Formula, Space group, System, Functional, Result
monoclinic W3O8I2, "C2/c, #15", -, r2SCANh, volume per atom 18.4 Å3/atom
NaCl-type PdC, -, -, DFT (r2SCAN), net magnetic moment μ 0.00 μ_B/atom
orthorhombic ZrSc2CoO6, "Ibca, #73", -, r2SCAN+U, volume per atom 11.9 Å3/atom
RuPoBr6, R-3, -, r2SCAN+rVV10, volume per atom 27.6 Å3/atom
ZrNb2O6, P21/c, -, hybrid DFT (HSE06), modulus of elasticity (HSE06) 269 GPa; shear modulus (HSE06) 102 GPa; bulk modulus of elasticity 237 GPa
rhombohedral Tc2CrLiO6, "R3, #146", -, r2SCAN+U, mass per unit volume 5.72 g cm⁻³; energy above the convex hull of competing phases 53 meV per atom
monoclinic Be2ZnNa2O4, "Cm, #8", -, DFT (r2SCAN), modulus of rigidity (G) 23 GPa; Young's modulus E 61 GPa
trigonal GeIrF8, "P-31m, #162", -, r2SCAN+rVV10, volume per atom 11.7 Å3/atom
rhombohedral Au4La3, "R-3, #148", -, DFT (r2SCAN), energy released on N2 uptake 4.08 eV per molecule; first-step N2 uptake by mass 1.2 %
orthorhombic Fe10CaO16, "C222_1, #20", -, r2SCAN+U, modulus of rigidity (G) 69 GPa; Young's modulus E 183 GPa
rhombohedral SnCr, "R3, #146", -, DFT (r2SCAN), K0 64 GPa
triclinic TaRuO5, "P-1, #2", -, r2SCAN+rVV10, formation energy per atom -2.08 eV/atom
monoclinic Sr6Ge, "P2_1/c, #14", -, DFT (r2SCAN), mass per unit volume 2.98 g cm⁻³; atomisation energy per atom 2.36 eV/atom; DOS at EF 0.42 per eV per atom
Fe6CoPt, Pm-3, (201) surface, DFT (r2SCAN), work function Φ 4.42 eV
orthorhombic Ni8VSi2, "Immm, #71", -, DFT (r2SCAN), net magnetic moment μ 0.00 μ_B/atom
GeS2, I-4, -, r2SCAN+rVV10, net magnetic moment μ 0.00 μ_B/atom
monoclinic Fe3Li2O5, "C2/m, #12", -, a test of r2SCAN+U's magnetic order (no splitting calculated), mean altermagnetic spin-splitting energy calculated with the HSE06 hybrid functional 0.000 eV
triclinic CsK4BaMg8Ga8(NO)F48·2H2O (010) surface, "P1, #1", -, DFT (r2SCAN), specific surface energy 0.58 J/m²
Ni4Pd4Cu, I4/mmm, -, DFT (r2SCAN), volume per atom 12.7 Å3/atom
tetragonal AlGa3Li4Ge4, "I-42m, #121", -, DFT (r2SCAN), modulus of rigidity (G) 53 GPa; Young's modulus E 123 GPa
WGaSi, P-1, no spin, DFT (r2SCAN), volume per atom 14.3 Å3/atom
rhombohedral ScZn3AgSe5, "R3m, #160", -, r2SCAN+rVV10, net magnetic moment μ 0.00 μ_B/atom
tetragonal Al2RhFe, "P4/mmm, #123", -, DFT (r2SCAN), modulus of rigidity (G) 100 GPa; Young's modulus E 248 GPa
rhombohedral Mn3Ti2Zr (10-17) surface, "R3m, #160", -, DFT (r2SCAN), specific surface energy 1.99 J/m²